Simulation summary

amorphous SiO2 with 4.1 OH per nm², reaction O-[C3H9Si]* + MoOCl4 → O-MoOCl3* + [C3H9Si]Cl at a full inhibitor layer of (dimethylamino)trimethylsilane (bound by SiMe3(NMe2) + H* → SiC3H9* + C2H7N; 2.8 per nm²), less one molecule per cell,, 1.45 nm² cell; r2SCAN+rVV10 (remark: not checked against measurements; one patch of a glass that a learned potential made; the slab has a lower form); ΔE_r for forming the adsorbed products from the non-interacting reactants: -0.25 eV; ΔE_rxn (separated reactants → separated products): -0.05 eV
*CHNH → *HCN + *H on TaSi₂(101̄2) (Si-terminated); harmonic transition-state theory on r2SCAN+rVV10//rev-vdW-DF2 (remark: the same calculation in rev-vdW-DF2 missed its lab check on barriers; the surface itself rearranges); 200 °C forward rate constant, log10(k/s⁻¹): 2.8; 300 °C forward rate constant, log10(k/s⁻¹): 4.7; 400 °C forward rate constant, log10(k/s⁻¹): 6.0; lg(k_rev/s⁻¹) at 300 °C, site-normalised, unit coverages: 2.8
one Mo adatom on 0.25 ML N/Co(0001); r2SCAN+rVV10 (remark: not checked against measurements; a lower site may have been missed; the adatom is metastable, as it's lower once it enters or rearranges the surface; it may sink or react before it hops; the added element's arrangement is assumed); hopping barrier along the easiest diffusion direction: 0.534 eV
H₂* → 2 H* on I-precovered Ir(111) (6.8 I/nm²), A = 1.03 nm²; rev-vdW-DF2 (remark: not checked against measurements; an adsorbed state may be short-lived); ΔE_rxn (species adsorbed separately): 0.02 eV